Calculated properties

Q: What does CCSD(T)//ωB97X-D3(BJ) give for the gas-phase dissociative ionization e⁻ + Pd(OH)2 → Pd(OH) + OH⁺ + 2 e⁻ (remark: not checked against measurements)?
A: The thermochemical threshold energy at 0 K is 15.42 eV.

Task: estimate the RPBE//r2SCAN+rVV10 result for the reaction GeH4(g) → GeH3* + H* (dissociative adsorption) at the two atoms of one dimer (bare Si and bare Si) on clean Si(001)-2×1, strained by +1.5% in its plane (2.44 nm² cell) (remark: r2SCAN+rVV10 missed its lab check on barriers).
Answer: activation barrier (from the adsorbed state) 0.18 eV, transition-state energy (relative to the separated reactants) 0.25 eV, reverse barrier 2.07 eV and overall barrier (largest rise from any state to a later one) 0.25 eV

Task: estimate the PBE0-D3(BJ)//ωB97X-D3(BJ) result for the dissociative attachment process e + TiOCl → O⁻ + TiCl in the gas phase (remark: not checked against measurements).
Answer: thermochemical threshold energy at 0 K 5.37 eV

Task: estimate the r2SCAN-D4//ωB97X-D3(BJ) result for electron-impact ion-pair formation from gas-phase GaH(OH) giving Ga(OH)⁺ and H⁻ (remark: not checked against measurements).
Answer: thermochemical threshold energy at 0 K 10.02 eV

Q: What does B3LYP-D4/C-PCM with 12 explicit outer waters give for aqueous C6H6O (singlet; ligand, in any protonation state: phenolate)?
A: The mean number of hydrogen bonds donated to the outer waters is 1 and the mean number of hydrogen bonds accepted from the outer waters is 2.

Task: estimate the r2SCAN+rVV10 result for one He atom in non-crystalline silicon oxycarbide containing 9 atom % C but no H (simulation cell Si₄₂C₁₀O₆₄) (at one cell's limiting aperture, a ring window of 7 Si and 7 O atoms, centered 2.3 Å from the closest atom of the undeformed glass, nearest contact He–O 2.38 Å) (remark: not checked against measurements; the glass is a bond-switching model).
Answer: barrier to permeation (highest point of the easiest path through the glass, relative to the free gas) 0.14 eV, barrier to diffusion (highest point of the easiest path through the glass, relative to the lowest site) 0.17 eV and zero-point correction to the barrier to permeation 0.04 eV

Q: What does r2SCAN (VASP) give for B_Ga at the (111) intrinsic stacking fault in cubic gallium monoarsenide [F4̄3m] (charge state 0)?
A: The relaxation volume (far from the fault) is -21.1 Å³.

Q: What does r²SCAN give for an O atom (bonded to 1 In and 2 Ga; 2.72 Å from the defect) at interstitial H (charge -1; as H on metal; nearest metals Ga at 1.6 Å, Zn at 3.0 Å, In at 3.0 Å, Zn at 3.1 Å and Ga at 3.2 Å) in amorphous InGaZnO4 (cooled at 270 K/ps) (remark: such values missed their lab check; a learned potential made the glass; usually not the lowest form at this charge; includes a lasting rearrangement of the glass)?
A: The quadrupole coupling C_Q of ¹⁷O is 5.00 MHz and the field-gradient asymmetry η is 0.29.

Q: What does LC-ωPBE-D3(BJ)/SMD//B3LYP-D4 give for the cleavage of the Ge–Si bond by aqueous HF₂⁻ in the Ge(GeH₃)(SiH₃)(OH)-SiH₃ cluster model of SiGe (extra explicit H2O: 3, etchant: 1 mol/L, pathway: direct, no adduct) (remark: this method missed its lab check; the change with temperature is unreliable; rough, as its top isn't a saddle; ωB97M-V's barriers for Ge and SiGe are far above those from measured etch rates)?
A: The log10 of the Eyring rate per bond in s⁻¹ (80 °C, 1 mol/L of etchant) is -12.9.

Task: estimate the HSE06 on r2SCAN geometries result for an In atom (with a share of the trapped electrons; neighbours O at 2.12, 2.15 and 2.23 Å; nearest metal Ga at 2.67 Å; 1.44 Å from the defect) at an O vacancy (charge 0; the missing O was bonded to 2 In, 1 Ga and 1 Zn; nearest metals In at 1.4 Å, Ga at 1.6 Å, In at 2.5 Å, Zn at 2.6 Å and Ga at 3.7 Å) in amorphous indium gallium zinc oxide with an atomic ratio of In:Ga:Zn = 1:3:2 (remark: such values missed their lab check, which had only other elements; a learned potential made the glass; the sign means little, as η is near 1).
Answer: quadrupole coupling C_Q of ¹¹⁵In 334 MHz and field-gradient asymmetry η 0.98

Task: estimate the r2SCAN+rVV10 result for one Cr atom on suspended single-layer 1H-WS₂ with a pair of neighbouring V_S in the upper face (adsorbed from above).
Answer: Bader charge of Cr 0.72 e, Hirshfeld moment of Cr 3.98 μB, net spin moment 4 μB and shortest Cr-W distance 2.62 Å

Task: estimate the PBEsol on r2SCAN+rVV10 geometries result for a shorted capacitor of wurtzite Ga0.67Sc0.33N (0001) between N-ended NbN(111) electrodes (8 cation planes thick, ordered alloy with zigzag chains of the rarer cation, rock-salt NbN strained to fit the film, abrupt single-domain model) (remark: the same calculation in r2SCAN+rVV10 missed its lab check; the electrode is strained by up to 6.2%; an electrode reconstructed; includes any change in the interface's bonding).
Answer: change in the electron barrier on polarization switching (pointing away from the electrode minus toward it) 0.50 eV

Task: estimate the r²SCAN result for cubic Sc₄Ir₇Si₆ [Im3̄m] (DFT-r2SCAN optimised crystal structure).
Answer: mean Fermi velocity 3.51 ×10⁵ m/s

Q: What does ωB97M-V without VV10//ωB97X-D3(BJ) give for gaseous GeMe(OMe)3 (name: trimethoxy(methyl)germane) (remark: not checked against measurements)?
A: The mean static electronic polarizability is 13.5 Å³.

Q: What does ωB97M-V//ωB97X-D3(BJ) give for the gas-phase dissociation 1,2,4,5-C6H2F4⁺ → C6H2F3⁺ (SMILES Fc1[c]cc(F)c(F)c1) + F (parent molecule: 1,2,4,5-tetrafluorobenzene) (remark: not checked against measurements)?
A: The dissociation energy at 0 K is 5.43 eV.

Q: What does harmonic transition-state theory on RPBE//rev-vdW-DF2 give for the reaction Al(CH3)3Cl* → Al(CH3)2Cl* + CH3* on Al-terminated θ-CuAl2(001) (remark: the saddle has no imaginary mode on a rigid slab; an earlier saddle may be higher)?
A: The log10 of the forward rate constant in s⁻¹ (200 °C) is 7.0, the log10 of the forward rate constant in s⁻¹ (300 °C) is 7.9, the log10 of the forward rate constant in s⁻¹ (400 °C) is 8.5 and the log10 of the backward rate constant in s⁻¹ (300 °C, per site at unit coverages) is 3.3.

Task: estimate the PBEsol result for the band of the antisymmetric Si-O stretch of O bonded to Hf and two Si (the lower in wavenumber of 2 such; one mode per cell) at the reacting site after the step HfCl4 → HfCl3* + Cl* on bare α-quartz SiO2(0001), closed by siloxane bridges (1.4 nm² surface cell) (remark: not checked against measurements; the product may have lower forms).
Answer: infrared intensity (per cell, field normal to the surface) 9.5 km/mol

Q: What does r²SCAN give for (Ca, Hf)-codoped w-AlN with Ca on 16.7% and Hf on 16.7% of cation sites (fully relaxed, single Al₃₂Ca₈Hf₈N₄₈ SQS) (remark: not checked against measurements)?
A: The lattice constant a is 3.302 Å and the lattice constant c is 5.154 Å.

Q: What does ωB97M-V/C-PCM//B3LYP-D4 with no outer waters give for the substitution equilibrium [Ge(OH)₆]²⁻ + H₄SiO₄ ⇄ [Ge(H₂SiO₄)(OH)₄]²⁻ + 2 H₂O in aqueous medium (ligand, in any protonation state: silicate) (remark: not checked against measurements, and ωB97M-V/SMD's mean absolute error on binding constants is 8.1 log units)?
A: The log10 of the equilibrium constant at 25 °C is 9.4.

Task: estimate the PBE0-D3(BJ)/SMD//B3LYP-D4 with no outer waters and a literature proton hydration energy result for [VO(O₂)(H₂O)₄]⁺(aq) = [VO(O₂)(OH)(H₂O)₃](aq) + H⁺(aq) (ligand, in any protonation state: peroxide) (remark: the same calculation in ωB97M-V/SMD missed its lab check; the method's mean absolute error on like measurements is 4.1 log units).
Answer: pKa at 25 °C 2.6

Task: estimate the r2SCAN-D4//PBE0-D3(BJ) result for the gas-phase reaction Al(CH3CH(CH3)O)Cl2 → AlHCl2 + CH3C(CH3)O (remark: the same calculation in ωB97M-V missed its lab check on main-group barriers; the saddle lies below the separated products).
Answer: activation enthalpy at 298 K (one step) 103.4 kJ/mol

Task: estimate the r²SCAN result for a regular Zn-O bond near the interface of amorphous HfO2 on amorphous In3GaZn2O8 (0.9 Å into the amorphous HfO2 from interface 1, total charge 0, reaction: Zn-O + H2 → Zn-H + H-O) (remark: one path at one site in one model; the bonds that change differ from those named; not checked against measurements).
Answer: forward barrier 1.07 eV, reverse barrier 0.86 eV and reaction energy (final less initial state) 0.20 eV

Q: What does RPBE on rescaled r2SCAN geometries give for an unsupported (001) film with a thickness of 0.84 nm, made of orthorhombic nickel monosilicide [Pnma] (12 atomic layers, Si termination top and bottom, bulk-truncated d_12(Si–Ni) = 0.59 Å, ordered O adatoms (5.9 nm⁻²) on the top face only, 300 K, I ∥ [010]) (remark: not checked against measurements)?
A: The ballistic conductance per width (Fermi level shifted by -0.2 eV) is 4.39 G₀/nm, the ballistic conductance per width (Fermi level shifted by -0.1 eV) is 5.01 G₀/nm, the ballistic conductance per width (Fermi level shifted by +0.1 eV) is 6.07 G₀/nm and the ballistic conductance per width (Fermi level shifted by +0.2 eV) is 6.12 G₀/nm.

Task: estimate the r2SCAN-D4//ωB97X-D3(BJ) result for the gas-phase ion-pair formation e⁻ + Ru(Me-amd)2 → Ru(Me-amd)⁺ + Me-amd⁻ + e⁻ (Me-amd: N,N'-dimethylacetamidinato) (remark: not checked against measurements).
Answer: thermochemical threshold energy at 0 K 8.50 eV

Q: What does HSE06 on r2SCAN geometries give for an O atom (bonded to 1 In, 1 Ga and 2 Zn; 2.61 Å from the defect) at an O vacancy holding one H (charge +1; as H on metal; the missing O was bonded to 2 In and 2 Ga; nearest metals Ga at 1.8 Å, Ga at 2.1 Å, In at 2.5 Å, In at 2.5 Å and Zn at 3.2 Å) in amorphous In-Ga-Zn oxide (In:Ga:Zn = 4:2:3) (remark: such values missed their lab check; a learned potential made the glass)?
A: The quadrupole coupling C_Q of ¹⁷O is 4.19 MHz.

Task: estimate the RPBE-D3//r2SCAN+rVV10 result for AlCl₃-adsorbed slab of hydroxylated tetragonal SrTiO₃(001), SrO-ended, with 3.3/nm² OH bridging pairs of Sr and 3.3/nm² lattice OH (non-dissociative adsorption, θ = 0.83 nm⁻²) (remark: not checked against measurements; the real surface's reconstruction is left out; counts from the monomer, though the vapour can be largely dimers; the surface is metastable, as it has a lower form).
Answer: adsorption energy (negative if bound) -3.54 eV

Q: What does r2SCAN+rVV10 give for one Fe atom on free-standing monolayer h-BN with a six-atom hole (one ring) whose 6 rim atoms each carry one H (at the transition state for passing through) (remark: a lower path may be missing)?
A: The distance from the sheet's mid-plane is 0.17 Å, the Bader charge of Fe is 0.41 e, the Hirshfeld moment of Fe is 2.18 μB, the net spin moment is 2 μB, the shortest Fe-H distance is 1.62 Å and the shortest Fe-N distance is 2.03 Å.

Q: What does ωB97M-V//ωB97X-D3(BJ) give for the gas-phase dissociative electron attachment e⁻ + GeMe3(SMe) → GeMe3 + SMe⁻ (remark: not checked against measurements)?
A: The thermochemical threshold energy at 0 K is 1.57 eV.

Q: What does RPBE on rescaled PBEsol geometries give for a free-standing 3.02 nm thick (111) film of CoAl [Pm-3m] (37 atomic layers, both faces Al-terminated)?
A: The density of states at the Fermi level is 0.405 states/(eV atom).

Task: estimate the r2SCAN + T-matrix and Boltzmann transport result for Sn_In in zinc blende indium monoarsenide [F4̄3m] (charge state +1, free-carrier scattering neglected, defect concentration 1 × 10²⁰ cm⁻³) (remark: this method missed its lab check on dopants that give free carriers; the defect's scattering is probably a little low; the host's gap nearly or wholly closes in this functional).
Answer: lattice thermal conductivity at 200 K 35.5 W/(m K), lattice thermal conductivity at 400 K 15.7 W/(m K) and lattice thermal conductivity at 600 K 9.53 W/(m K)

Q: What does HSE06 on r2SCAN geometries give for As substituting for N at the I2 intrinsic stacking fault on (0001) in hexagonal indium mononitride [P6₃mc] (charge state 0) (remark: not checked against measurements)?
A: The segregation energy (on the site nearest the fault plane, negative if bound) is -0.161 eV.

Q: What does r2SCAN+rVV10 give for zinc and zirconium co-doped GaN, rocksalt phase, at 12.5% and 12.5% of the cation sites, respectively (fully relaxed, single Ga₃₆Zn₆Zr₆N₄₈ SQS) (remark: not checked against measurements)?
A: The lattice constant a is 4.289 Å.